Computed values

Within transition-state theory with Eckart tunneling on CCSD(T)//ωB97X-D3(BJ), the gas-phase reaction MoF₆ + CH₃CH₂OH → Mo(CH₃CH₂O)F₅ + HF (remark: the same calculation in ωB97M-V missed its lab check on rates; its basis overbinds saddles with such heavy atoms, so the barrier is probably too low) is found to have a log10 of the high-pressure-limit rate constant (cm³ molecule⁻¹ s⁻¹) at 100 °C of -19.9, a log10 of the high-pressure-limit rate constant (cm³ molecule⁻¹ s⁻¹) at 200 °C of -18.8, a log10 of the high-pressure-limit rate constant (cm³ molecule⁻¹ s⁻¹) at 300 °C of -18.1 and a log10 of the high-pressure-limit rate constant (cm³ molecule⁻¹ s⁻¹) at 400 °C of -17.5.